Calculated properties

- the gas-phase dissociation CClI⁺ → CI + Cl⁺: ωB97M-V//ωB97X-D3(BJ) (remark: not checked against measurements) dissociation energy at 0 K 7.86 eV
- gas-phase dissociation HfCl2(NEt2)⁺ (rearranged) → HfCl2 + NEt2⁺ (rearranged): ωB97M-V//ωB97X-D3(BJ) (remark: not checked against measurements) dissociation energy at 0 K 2.72 eV